Simulation summary

When cubic AuBiAs (P213) is calculated with hybrid DFT (HSE06), the lowest optical-branch frequency at the BZ center (negative for an imaginary mode) is 39.53 1/cm.

When a sheet of tungsten disulfide (WS2) (+0.5% in-plane biaxial strain) is calculated with PET-OMat-S (machine-learned potential), the lowest optical-branch frequency at the BZ center (negative for an imaginary mode) is 286.9 1/cm.

When VFe2Al (Fm-3m) (-1% biaxial strain in the (001) plane) is calculated with DFT (PBEsol), the lowest optical-branch frequency at the BZ center (negative for an imaginary mode) is 237.9 1/cm.

When SrRh2Se6 (P-31m) is calculated with DFT (r2SCAN), the lowest optical-branch frequency at the BZ center (negative for an imaginary mode) is -43.45 1/cm.